DFT results

Compound  Symmetry  Case  Theory  Remark  Result  experiment
BaLuO6Br  P312  at 9 GPa  HSE03  -  computed lowest direct bandgap 2.820 eV  -
VGaO2  R-3m  -  PBEsol  -  Debye temperature from elastic constants 455.4 K  -
Cs4Mg2Cd2AsP3  Fmm2  -  PBEsol  -  atomic volume 28.8 Å³/atom  -
TaNiSi  F-43m  ε_biax = +2% in the (001) plane  r2SCAN  -  atomic volume 15.2 Å³/atom  -
BaMnPF  P4/nmm  -  LDA  -  density of states within about 0.2 eV of the Fermi energy 0.715 states/eV per atom; spin polarisation near the Fermi level 5.36 %; maximum site-projected spin moment 3.295 μ_B  -
B8 magnesium telluride  -  -  HISS+SOC  -  computed electronic band gap 1.54 eV  MgTe (phase not stated): band gap = 3.49 eV
Pb4SeTe3  P4/mmm  +3% biaxial strain in the (110) plane  r²SCAN+rVV10  -  energy relative to the unstrained structure 21.66 meV atom⁻¹; average in-plane stress (tensile positive) 3.268 GPa  -
LuAuO2  P63/mmc  -  N12  -  atomic volume 15.5 Å³/atom  -
Ca6InGaO2  Fm-3m  at 2 gigapascals  PBEsol  -  atomic volume 21.1 Å³/atom  -
SrFe2S4  I4/m  -  MS-PBEl  doubtful  hole eff. mass (directional harmonic avg.) 1.380 m_0  -
Ca6TiO8  Fm-3m  -  WC  -  computed electronic band gap 3.50 eV  -
LaAu4Zn  F-43m  -  PET-OMAD-S (machine-learned potential)  -  K0 110 GPa  -
LiRh  P-6m2  -  PBEsol  -  lowest ω_opt(Γ) (< 0 if imaginary) 182.0 cm-1; phonon-limited in-plane resistivity ρab at room temperature 5.700 μΩ-cm; c-axis ρe-ph at room temperature 716.9 μΩ-cm; λ 0.309; electronic mean free path ℓ at room temperature 11.27 nm  -
Mg2PtZn  P4/mmm  -  PET-MAD-S 1.6 (machine-learned potential)  -  K0 90 GPa  -
Sc3VO4Br4  Fmm2  -  DD-RSH-CAM  -  maximum site-projected spin moment 1.702 μ_B  -
VTaGe4  C2/m  at 10 gigapascals  HSE06  -  atomic volume 14.4 Å³/atom  -